Calculated properties

- tetragonal Fe6CoAl (P4/mmm): r2SCAN per-atom electron population of the occupied Fe(3d) states 6.8, band center ε_3d − EF of occupied Fe states -2.67 eV, per-atom electron population of the occupied Co(3d) states 7.7, band center ε_3d − EF of occupied Co states -2.81 eV, per-atom electron population of the occupied Al(3p) states 2.8, band center ε_3p − EF of occupied Al states -3.76 eV
- monoclinic K2Ag2PuS4 (C2/m): r2SCAN per-atom electron population of the occupied K(3p) states 6.0, DOS-weighted average of E − E_VBM over occupied K 3p states -13.71 eV, per-atom electron population of the occupied Ag(4d) states 9.8, DOS-weighted average of E − E_VBM over occupied Ag 4d states -3.64 eV, per-atom electron population of the occupied Pu(6d) states 2.4, per-atom electron population of the occupied Pu(5f) states 5.1
- monoclinic Ca3ZnCoO6 (C2/c): r2SCAN+U per-atom electron population of the occupied Zn(3d) states 9.9, DOS-weighted average of E − E_VBM over occupied Zn 3d states -4.68 eV, per-atom electron population of the occupied Co(3d) states 6.9, DOS-weighted average of E − E_VBM over occupied Co 3d states -3.53 eV, per-atom electron population of the occupied O(2p) states 5.2, DOS-weighted average of E − E_VBM over occupied O 2p states -2.20 eV
- triclinic Ba4Ag2Mn2O2(AsO3)(AsO4)3 (P1): r2SCAN+U per-atom electron population of the occupied As(4s) states 0.7, DOS-weighted average of E − E_VBM over occupied As 4s states -8.85 eV, per-atom electron population of the occupied As(4p) states 1.4, DOS-weighted average of E − E_VBM over occupied As 4p states -5.28 eV, per-atom electron population of the occupied O(2p) states 5.1, DOS-weighted average of E − E_VBM over occupied O 2p states -3.51 eV
- MgHgTe2 (P-4m2): r2SCAN+rVV10 per-atom electron population of the occupied Hg(5d) states 10, DOS-weighted average of E − E_VBM over occupied Hg 5d states -6.54 eV, per-atom electron population of the occupied Te(5s) states 1.9, DOS-weighted average of E − E_VBM over occupied Te 5s states -10.75 eV, per-atom electron population of the occupied Te(5p) states 5.1, DOS-weighted average of E − E_VBM over occupied Te 5p states -1.90 eV
- tetragonal Ba2Pt3AgZn4 (P-4m2): r2SCAN per-atom electron population of the occupied Zn(3d) states 10, band center ε_3d − EF of occupied Zn states -7.35 eV
- monoclinic C6H8N2S4 (P21/c): r2SCAN+rVV10 per-atom electron population of the occupied C(2p) states 2.7, DOS-weighted average of E − E_VBM over occupied C 2p states -5.74 eV, per-atom electron population of the occupied H(1s) states 0.7, DOS-weighted average of E − E_VBM over occupied H 1s states -6.15 eV, per-atom electron population of the occupied N(2p) states 3.4, DOS-weighted average of E − E_VBM over occupied N 2p states -4.21 eV
- orthorhombic Y3RhPt2AlSn2 (Amm2): r2SCAN per-atom electron population of the occupied Al(3p) states 2.2, band center ε_3p − EF of occupied Al states -2.62 eV, per-atom electron population of the occupied Sn(5s) states 1.3, band center ε_5s − EF of occupied Sn states -7.86 eV, per-atom electron population of the occupied Sn(5p) states 2.8, band center ε_5p − EF of occupied Sn states -2.96 eV